First-principles data

compound  symmetry  system  experiment  theory  remark  result
PdCu  C2/m  on the lattice of PdAu  -  r2SCAN+D3(BJ)  -  DOS within ~0.2 eV of E_F 0.564 states/eV per atom; ⟨v_F⟩ 4.293 10⁵ m/s
GaIr₃Y₂  R3̄m  -  -  PBEsol+U  -  DOS within ~0.4 eV of E_F 0.642 states/eV per atom
MnLi5  Cmmm  -  -  r2SCAN  not the ground state  DOS within ~0.2 eV of E_F 0.483 states/eV per atom; spin polarization ratio near the Fermi energy -18.19 %; largest local magnetic moment (spin contribution) 4.663 μ_B
Co₆TiZr₂Sc₃  Cmmm  -  -  PBEsol  -  DOS within ~0.4 eV of E_F 0.777 states/eV per atom; spin polarization ratio near the Fermi energy 6.57 %; G_H 59.42 GPa; Young's modulus (Voigt–Reuss–Hill average) 155.7 GPa; largest normal-mode wavenumber at the simulation cell's Brillouin-zone center 292.9 cm-1; largest local magnetic moment (spin contribution) 0.636 μ_B
BiTeF  P3m1  +1.6% uniaxial strain along [11-20], other dimensions held  -  rVV10  -  energy difference ΔE with respect to the unstrained lattice 1.814 meV atom⁻¹; uniaxial tensile stress (negative in compression) 1.387 GPa
ScTi2Al4  I4/mmm  -  -  PET-MAD-S 1.6 (machine-learned potential)  -  K_0 91 GPa
rocksalt BaO  Fm3̄m  +0.5% biaxial strain in the (110) plane  -  HSE06  -  volume 21 A^3/atom
Al₂GaYN₄  Pmm2  -  -  PET-OMat-S (machine-learned potential)  without LO-TO splitting  highest-frequency Γ mode without LO–TO splitting 684 cm-1
SiC  P6̄m2  -  SiC (α (wurtzite), P63mc): band gap 3.3 eV (indirect)  HSE06  -  calculated bandgap energy 0.0 eV
RuNb₅  P4/mmm  +0.8% uniaxial strain along [100]  -  r2SCAN  without LO-TO splitting  highest-frequency Γ mode without LO–TO splitting 248 cm-1
TiSi2-type Al₂Ru  -  -2% biaxial strain in the (001) plane  -  PET-MAD-S 1.6 (machine-learned potential)  without LO-TO splitting  highest-frequency Γ mode without LO–TO splitting 476 cm-1
Ag2CdGeS3Se  Cm  -  -  r2SCAN+SOC  -  calculated bandgap energy 0.8 eV
ordered Rb₀.₅K₀.₅CdCl₂Br  I4/mmm  -  -  PBEsol  -  average electron effective mass 0.21 m_0
NbV2Mo3  C2/m  -  -  PET-OMAD-S (machine-learned potential)  -  G_H 56.44 GPa; Young's modulus (Voigt–Reuss–Hill average) 155.4 GPa; VRH Poisson's ratio 0.377; longitudinal sound velocity v_l (polycrystalline) 5.636 km s⁻¹; polycrystalline shear wave velocity 2.506 km s⁻¹; θ_D from the mean sound velocity 342.4 K
ordered Ba₀.₂₅Sr₀.₇₅O  Pm3̄m  at 2 GPa  -  r2SCAN  -  wavenumber of the lowest-lying optical phonon at the Brillouin zone centre (negative if imaginary) 83.52 cm-1; orientation-averaged phonon thermal conductivity at 300 K 5.751 W/(m K); orientation-averaged phonon thermal conductivity at 300 K for isotopically pure material 5.763 W/(m K)
AgNa₂AsTe₄  I4̄  -  -  BEEF-vdW  doubtful: the result may have an error that comes from the set-up or the analysis  wavenumber of the lowest-lying optical phonon at the Brillouin zone centre (negative if imaginary) -137.7 cm-1
Ti₆O  P3̄1m  -  -  HSE06  without LO-TO splitting  highest-frequency Γ mode without LO–TO splitting 511 cm-1
In₂ZnSc  P4/mmm  -  -  optB86b-vdW  -  enthalpy of formation -0.3 eV/atom
ordered Mg₂Ta₀.₅Nb₀.₅N₃  Cm  at 10 GPa  -  PBEsol  -  total (electronic + ionic) dielectric constant 25
Sc₂As  P4/nmm  -  -  PBEsol  -  DOS within ~0.2 eV of E_F 0.767 states/eV per atom; G_H 61.14 GPa; Young's modulus (Voigt–Reuss–Hill average) 150.0 GPa; c11 155.0 GPa; c12 55.93 GPa; c13 47.43 GPa
ZnPtHf  P6̄2m  -  -  HSE06  -  calculated bandgap energy 0.0 eV
AlYN₂  C2/m  -  -  PBEsol  -  calculated bandgap energy 2.0 eV
CaF₂  Fm3̄m  +2% uniaxial strain along [110], other dimensions held  -  r2SCAN  -  mean nearest-neighbor separation 2.359 angstrom; minimum first-shell distance around Ca 2.359 angstrom; maximum distance from Ca to its first-shell neighbors 2.383 angstrom
Co₂CaAs₂  P3̄m1  -  -  PET-OMat-S (machine-learned potential)  -  enthalpy of formation -0.5 eV/atom
La₂O  P6₃mc  -  -  r2SCAN  -  volume 26 A^3/atom
ZnAuCd₂Ba  I4mm  -  -  r2SCAN+rVV10  -  volume 25 A^3/atom
PdTaS₂  R3̄m  -  -  r2SCAN  -  calculated bandgap energy 0.0 eV
Ni₂IrTa₃  P4/mmm  -  -  PBEsol  -  volume 14 A^3/atom
SiH3Br  Cmc21  -  -  LDA  -  wavenumber of the lowest-lying optical phonon at the Brillouin zone centre (negative if imaginary) 48.95 cm-1
In₆PAs₄Sb  P3m1  -  -  HISS  -  calculated direct band gap 0.364 eV; directional harmonic mean hole mass ⟨1/m_h*⟩⁻¹ 0.161 m_0
La2MnO2  I4/mmm  -  -  r2SCAN  not the ground state; doubtful: it relaxed to a cell whose proportions differ from the given one's by over 8%  enthalpy of formation -2.3 eV/atom
Al₅CoTaTi  P4/mmm  -  -  PBEsol  not the ground state  polycrystalline shear wave velocity 3.628 km s⁻¹; θ_D from the mean sound velocity 485.0 K